{"formula": "amorphous indium-zinc oxide (1:5 In:Zn)", "case": "O atom (bonded to 1 In and 3 Zn; 3.43 Å from the defect) at interstitial H (charge -1; as H on metal; nearest metals Zn at 1.6 Å, Zn at 1.7 Å, Zn at 2.7 Å, Zn at 2.8 Å and In at 2.8 Å)", "xc": "HSE06 on r²SCAN geometries", "remark": "such values missed their lab check; a learned potential made the glass; usually not the lowest form at this charge", "¹⁷O C_Q [MHz]": 3.08}
{"formula": "a-InGaZnO4", "case": "O atom (bonded to 3 In and 1 Ga; 3.04 Å from the defect) at interstitial H (charge +1; as a hydroxyl; nearest metals Ga at 2.4 Å, In at 2.5 Å, In at 2.7 Å, In at 2.9 Å and In at 3.0 Å)", "xc": "HSE06 on r²SCAN geometries", "remark": "such values missed their lab check; a learned potential made the glass", "¹⁷O C_Q [MHz]": 3.81}
{"formula": "amorphous gallium-zinc oxide (1:1 Ga:Zn)", "case": "O atom (bonded to 1 Ga and 2 Zn; 2.77 Å from the defect) at an O vacancy (charge +2; the missing O was bonded to 2 Ga and 2 Zn; nearest metals Ga at 1.8 Å, Ga at 2.4 Å, Zn at 2.5 Å, Zn at 2.8 Å and Zn at 2.8 Å)", "xc": "LAK on r²SCAN geometries", "remark": "such values missed their lab check; a learned potential made the glass; includes a lasting rearrangement of the glass", "¹⁷O C_Q [MHz]": 4.87}
{"formula": "amorphous oxide with a metal composition of In:Ga:Zn = 5:1:3", "case": "O atom (bonded to 2 In and 2 Zn; 2.70 Å from the defect) at interstitial H (charge -1; as H on metal; nearest metals Zn at 1.7 Å, In at 2.0 Å, In at 3.0 Å, Zn at 3.1 Å and In at 3.5 Å)", "xc": "HSE06 on r²SCAN geometries", "remark": "such values missed their lab check; a learned potential made the glass; usually not the lowest form at this charge", "¹⁷O C_Q [MHz]": 3.74}
{"formula": "amorphous indium-gallium oxide (3:1 In:Ga)", "case": "O atom (bonded to 3 In; to 4 In without the defect; 3.36 Å from the defect) at an O vacancy holding one H (charge +1; as H on metal; the missing O was bonded to 2 In and 1 Ga; nearest metals Ga at 1.8 Å, In at 2.6 Å, In at 2.6 Å, Ga at 2.9 Å and In at 3.6 Å)", "xc": "DFT (r2SCAN)", "remark": "such values missed their lab check; a learned potential made the glass; the sign means little, as η is near 1", "¹⁷O C_Q [MHz]": 3.41, "asymmetry ηQ of the quadrupole coupling tensor": 0.99}
{"formula": "amorphous oxide with a metal composition of In:Ga:Zn = 4:1:1", "case": "O atom (bonded to 3 In; 3.88 Å from the defect) at interstitial H (charge -1; as a hydroxyl; nearest metals Ga at 2.5 Å, Zn at 2.7 Å, In at 2.7 Å, Zn at 3.1 Å and In at 3.2 Å)", "xc": "DFT (r2SCAN)", "remark": "such values missed their lab check; a learned potential made the glass; it may ionize in a larger cell; metals trap two of the electrons, and in HSE06 such forms are almost never as stable as charge +1", "¹⁷O C_Q [MHz]": 5.09, "asymmetry ηQ of the quadrupole coupling tensor": 0.36}
{"formula": "amorphous oxide with a metal composition of In:Ga:Zn = 3:1:2", "case": "O atom (bonded to 3 Ga; 3.04 Å from the defect) at an O vacancy (charge +2; the missing O was bonded to 2 In and 1 Ga; nearest metals In at 2.3 Å, In at 2.4 Å, Ga at 2.6 Å, Zn at 3.4 Å and Ga at 3.5 Å)", "xc": "LAK on r²SCAN geometries", "remark": "such values missed their lab check; a learned potential made the glass", "¹⁷O C_Q [MHz]": 6.06}
{"formula": "amorphous oxide with a metal composition of In:Ga:Zn = 1:3:2", "case": "O atom (bonded to 1 In, 1 Ga and 2 Zn; 2.58 Å from the defect) at an O vacancy holding two H (charge 0; as two H on metals; the missing O was bonded to 1 Ga and 3 Zn; nearest metals Ga at 1.8 Å, Zn at 2.0 Å, Zn at 2.2 Å, Zn at 2.2 Å and Ga at 3.0 Å)", "xc": "LAK on r²SCAN geometries", "remark": "such values missed their lab check; a learned potential made the glass; the sign means little, as η is near 1", "¹⁷O C_Q [MHz]": -3.13}
{"formula": "amorphous In-Ga-Zn oxide (In:Ga:Zn = 1:1:4)", "case": "O atom (bonded to 1 In and 3 Zn; 2.70 Å from the defect) at interstitial H (charge -1; as H on metal; nearest metals Zn at 1.7 Å, Zn at 1.8 Å, Zn at 2.4 Å, Zn at 2.6 Å and Zn at 2.6 Å)", "xc": "DFT (r2SCAN)", "remark": "such values missed their lab check; a learned potential made the glass; usually not the lowest form at this charge", "¹⁷O C_Q [MHz]": 3.32, "asymmetry ηQ of the quadrupole coupling tensor": 0.56}
{"formula": "amorphous In-Ga oxide (In:Ga = 1:1)", "case": "O atom (bonded to 1 In and 2 Ga; 3.67 Å from the defect) at an O vacancy (charge 0; the missing O was bonded to 1 In and 2 Ga; nearest metals Ga at 1.6 Å, In at 1.6 Å, Ga at 2.7 Å, Ga at 3.0 Å and In at 3.2 Å)", "xc": "HSE06 on r²SCAN geometries", "remark": "such values missed their lab check; a learned potential made the glass", "¹⁷O C_Q [MHz]": 5.36}
{"formula": "amorphous indium-zinc oxide (2:1 In:Zn)", "case": "O atom (bonded to 2 In and 2 Zn; 3.26 Å from the defect) at an O vacancy holding one H (charge -1; as H on metal; the missing O was bonded to 3 In and 1 Zn; nearest metals In at 1.8 Å, In at 2.0 Å, Zn at 2.1 Å, In at 3.2 Å and In at 3.4 Å)", "xc": "LAK on r²SCAN geometries", "remark": "such values missed their lab check; a learned potential made the glass; it may ionize in a larger cell; metals trap two of the electrons, and in HSE06 such forms are almost never as stable as charge +1; includes a lasting rearrangement of the glass", "¹⁷O C_Q [MHz]": 1.84}
{"formula": "amorphous oxide with a metal composition of In:Ga:Zn = 5:1:6", "case": "O atom (bonded to 1 In and 2 Zn; 2.84 Å from the defect) at an O vacancy holding one H (charge -1; as H on metal; the missing O was bonded to 1 In and 3 Zn; nearest metals Zn at 1.6 Å, Zn at 1.8 Å, In at 2.0 Å, Zn at 2.2 Å and Zn at 3.1 Å)", "xc": "HSE06 on r²SCAN geometries", "remark": "such values missed their lab check; a learned potential made the glass; it may ionize in a larger cell; metals trap two of the electrons, and in HSE06 such forms are almost never as stable as charge +1", "¹⁷O C_Q [MHz]": -3.52}
{"formula": "amorphous In-Ga-Zn oxide (In:Ga:Zn = 1:2:1)", "case": "O atom (bonded to 2 Ga and 1 Zn; to 1 Ga and 2 Zn without the defect; 2.53 Å from the defect) at interstitial H (charge -1; as H on metal; nearest metals Zn at 1.6 Å, In at 2.2 Å, Ga at 2.2 Å, Ga at 3.3 Å and Zn at 3.6 Å)", "xc": "LAK on r²SCAN geometries", "remark": "such values missed their lab check; a learned potential made the glass; usually not the lowest form at this charge; includes a lasting rearrangement of the glass", "¹⁷O C_Q [MHz]": 4.87}
{"formula": "amorphous oxide with a metal composition of In:Ga:Zn = 2:3:1", "case": "O atom (bonded to 1 In, 1 Ga and 2 Zn; 3.76 Å from the defect) at interstitial H (charge +1; as a hydroxyl; nearest metals Ga at 2.4 Å, Ga at 2.7 Å, In at 2.7 Å, Zn at 2.8 Å and Ga at 2.9 Å)", "xc": "HSE06 on r²SCAN geometries", "remark": "such values missed their lab check; a learned potential made the glass", "¹⁷O C_Q [MHz]": 2.95}
{"formula": "amorphous indium-zinc oxide (1:3 In:Zn)", "case": "O atom (bonded to 2 In and 2 Zn; to 3 In and 2 Zn without the defect; 3.99 Å from the defect) at an O vacancy (charge +2; the missing O was bonded to 1 In and 3 Zn; nearest metals Zn at 2.1 Å, In at 2.2 Å, Zn at 2.3 Å, Zn at 2.4 Å and In at 3.4 Å)", "xc": "HSE06 on r²SCAN geometries", "remark": "such values missed their lab check; a learned potential made the glass; includes a lasting rearrangement of the glass", "¹⁷O C_Q [MHz]": -2.41}
{"formula": "amorphous oxide with a metal composition of In:Ga:Zn = 2:2:1", "case": "O atom (bonded to 1 In, 1 Ga and 2 Zn at 1.84 to 2.39 Å), non-defective cell, melt-quench realization 4", "xc": "HSE06 on r²SCAN geometries", "remark": "such values missed their lab check; a learned potential made the glass", "¹⁷O C_Q [MHz]": -3.29}